DFT results

Ca₂HfN₄Sn in No. 10
functional: r2SCAN
shear elastic modulus: 116 GPa
modulus of elasticity: 283 GPa
Poisson's ratio σ: 0.22
D_calc: 6.87 g cm⁻³
bulk modulus of elasticity: 166 GPa
universal anisotropic index: 0.08

AlF₆LiZn in No. 163
functional: r2SCAN
shear elastic modulus: 30.0 GPa
modulus of elasticity: 76.9 GPa
Poisson's ratio σ: 0.28
D_calc: 3.73 g cm⁻³
bulk modulus of elasticity: 54.6 GPa
universal anisotropic index: 0.86

BaPdO3 in P63mc
functional: r2SCAN
shear elastic modulus: 26.5 GPa
modulus of elasticity: 70.7 GPa
Poisson's ratio σ: 0.33
D_calc: 6.42 g cm⁻³
bulk modulus of elasticity: 69.1 GPa
universal anisotropic index: 4.8

GeP₄Y₅ in No. 87
functional: r2SCAN
shear elastic modulus: 49.8 GPa
modulus of elasticity: 125 GPa
Poisson's ratio σ: 0.25
D_calc: 4.56 g cm⁻³
bulk modulus of elasticity: 84.8 GPa
universal anisotropic index: 0.80